DFT results

Task: estimate the rev-vdW-DF2 result for the band of the antisymmetric Hf-Cl stretch of Cl bonded to Hf (one mode per cell) at the reacting site after the step Zr-O-H* + HfCl4 → Zr-O-HfCl3* + HCl (earlier: ZrCl4 binds at O-H and loses Cl as HCl, then H2O replaces the grafted group's Cl with OH, releasing HCl (three times)) on hydroxylated (101) face of α-cristobalite SiO<sub>2</sub> with 4.9 OH nm⁻² present as single silanols (1.6 nm² cell) (remark: the product may have lower forms).
Answer: mean length of the stretching bonds 2.414 Å

Q: What does PBEsol give for the band of the Si-N stretch of NH2 bonded to Hf and Si (the lower in wavenumber of 2 such; one mode per cell) at the reacting site after the step N-H* + HfBr4 → N-HfBr3* + HBr on (0001) surface of β-Si<sub>3</sub>N<sub>4</sub> bearing 6.0 NH<sub>2</sub> and 6.0 NH per square nanometer (1.5 nm² cell) (remark: the product may have lower forms)?
A: The mean length of the stretching bonds is 1.794 Å.

Q: What does PBEsol give for the band of the O-H stretch of weakly hydrogen-bonded OH bonded to two Hf (the higher in wavenumber of 2 such; 2 modes per cell) at the reacting site after the step O-H* + HfCl4 → O-HfCl3* + HCl on a-HfO<sub>2</sub> (6.7 OH/nm²) (1.2 nm² cell) (remark: one small patch, and a learned potential made the glass; the product may have lower forms)?
A: The mean length of the stretching bonds is 0.976 Å.

Task: estimate the PBEsol result for the band of the C-H stretch of CH2 bonded to C and three Ru (the higher in wavenumber of 2 such; one mode per cell) at the reacting site after the step ZnEt* → Zn* + Et* (earlier: ZnEt2 dissociates at its bond to Et) on bare Ru(0001) (1.0 nm² cell) (remark: the product may have lower forms).
Answer: mean length of the stretching bonds 1.181 Å